First-principles data

## orthorhombic germanium selenide, Sb_Se defect
HSE06 results
shortest Sb–Ge bond length, q = +1: 2.70 Å
displacement of Sb from the lattice site in charge state +1: 0.46 Å